When ZnHgCuAgBr₆ (C2) is calculated with r2SCAN+rVV10, the B0 is 26 GPa.

We ran r2SCAN+rVV10 on BiSnIn (R3m) and found that its B0 is 51 GPa.

We ran r2SCAN+U on columbite-type V₂NiO₆ (Pbcn) and found that its B0 is 169 GPa.

We ran r²SCAN on TiBi₂O₅ (Pnma) and found that its B0 is 54 GPa.

When Nb2CH (P3m1) is calculated with r²SCAN, the B0 is 220 GPa.

We ran r²SCAN on ZnBe15O16 (P-4m2) and found that its B0 is 219 GPa.

We ran r2SCAN+rVV10 on Sn₂Tl₂S₃ (C2/c) and found that its B0 is 24 GPa.

We ran r2SCAN+U on NiPbLi₂O₄ (P2/c) and found that its B0 is 108 GPa.

When Zn2PtO4 (P2/c) is calculated with r²SCAN, the B0 is 174 GPa.

We ran r²SCAN on AlYS₃ (Pnma) and found that its B0 is 90 GPa.

When RuMgGdB₆ (Pbam) is calculated with r²SCAN, the B0 is 204 GPa.

We ran r²SCAN on MgC₂ (P4₂/mnm) and found that its B0 is 83 GPa.

We ran r²SCAN on Be₇CuB₂ (P4mm) and found that its B0 is 147 GPa.

We ran r²SCAN on Nb₇Zr (R3̄m) and found that its B0 is 158 GPa.

We ran r2SCAN+rVV10 on Tl2BaSnTe4 (Ama2) and found that its B0 is 25 GPa.

We ran r2SCAN+U on GaFeBi₂O₆ (Pc) and found that its B0 is 113 GPa.